ZnTiN2 (P3m1) was studied in r2SCAN, where its theoretical band gap equals 1.35 eV.
In4Al2As3Sb3 (P3m1) was studied in r2SCAN, where its energy of formation equals -0.30 eV/atom.
Within SevenNet-0+D3(BJ) (machine-learned potential), MoCaSr2O6 (C2/m) is found to have a bulk modulus of 113 GPa.
Ga6InAs4Sb3 (Cm) was studied in MACE-MPA-0 (machine-learned potential), where its shear modulus (Hill average) equals 25.21 GPa, its Young's modulus (Hill average) equals 64.57 GPa, its Poisson's ratio (Hill average) equals 0.281, its Vickers hardness (empirical estimate) equals 3.807 GPa, its longitudinal speed of sound in a polycrystal equals 3.968 km/s and its transverse speed of sound in a polycrystal equals 2.192 km/s.
CdMg3S3Se (Cm) was studied in optB88-vdW, where its hole mass (harmonic mean over directions) equals 0.607 m_e.
Ni2LuB2C (I4/mmm) (+1% uniaxial strain along [001]) was studied in LDA, where its volume equals 10.0 Å³/atom.
BaS2O6 (R3) was studied in PBEsol+D3(BJ), where its hole mass (harmonic mean over directions) equals 1.796 m_e.
Fe3Cd2Si (R-3m) (+0.8% biaxial strain in the (0001) plane) was studied in HSE06, where its net moment equals 1.42 μB/atom.